DFT results

ωB97X-D3(BJ) gives gaseous SbPhCl2⁺ (doublet, cation of: dichloro(phenyl)antimony) a Sb-C distance (center to ligand) of 2.086 Å, a Sb-Cl distance (center to ligand) of 2.262 Å, a C-Sb-Cl angle of 107 degrees and a Cl-Sb-Cl angle of 105 degrees.

ωB97X-D3(BJ) gives gaseous Sb(vinyl)3 (name: trivinylantimony) a Sb-C distance (center to ligand) of 2.123 Å, a smallest C-Sb-C angle of 94 degrees and a largest C-Sb-C angle of 96 degrees.